{"formula": "BHCl₂/Mo(111)", "xc": "rev-vdW-DF2", "change in zero-point energy upon adsorption [eV]": -0.01, "Bader net charge Q_ads [e]": -0.90, "adsorption-induced work function change at a coverage of one adsorbate per 1.2 nm² [eV]": 0.17, "harmonic ν_max of the adsorbate [cm^-1]": 2019}
{"formula": "WOCl/W(110)", "xc": "rev-vdW-DF2", "change in zero-point energy upon adsorption [eV]": 0.04, "Bader net charge Q_ads [e]": -0.88, "adsorption-induced work function change at a coverage of one adsorbate per 1.14 nm² [eV]": -0.14, "harmonic ν_max of the adsorbate [cm^-1]": 664}
{"formula": "Co(EtCp)2 adsorbed on Co(0001)", "xc": "rev-vdW-DF2", "change in zero-point energy upon adsorption [eV]": -0.01, "Bader net charge Q_ads [e]": 0.06, "adsorption-induced work function change at a coverage of one adsorbate per 1.33 nm² [eV]": -1.70, "harmonic ν_max of the adsorbate [cm^-1]": 3149}
{"formula": "SiClI3 adsorbed on Si-terminated tetragonal MoSi2(112)", "xc": "rev-vdW-DF2", "remark": "an adsorbate has partly split", "change in zero-point energy upon adsorption [eV]": -0.02, "Bader net charge Q_ads [e]": -0.74, "adsorption-induced work function change at a coverage of one adsorbate per 1.24 nm² [eV]": 0.30, "harmonic ν_max of the adsorbate [cm^-1]": 441}